Computed values

Calculations on an ultrathin sheet of CdI2-type PtO2 (4 layers) with PBE+D3(BJ) yield a hole mass (harmonic mean over directions) of 1.752 m_e.
With DFT (PBE), we obtain for the (10-10) surface plane of NiAs-type NiBi (14.5 Å film) a mean distance to the nearest neighbour of 2.650 Å, a distance between the film's outermost nuclei of 13.03 Å and a shortest distance between two atoms of 2.569 Å.
With r2SCAN meta-GGA, we obtain for monoclinic InAl2AsSb2 (space group Cm, No. 8) an electron effective mass of 0.09 electron masses.
With PBE+D3, we obtain for substitutional S on the P site (S_{P}) (3-fold site) in trigonal Al5BN4P2 (space group P3m1, No. 156) (1 in 8) (remark: doubtful: it includes the strain energy of another functional's geometry) a substitution energy of 0.87 eV.